[PBE+D3(BJ)] SiO2 (silica) [P1]: E − E(C2) = 0.00 meV atom⁻¹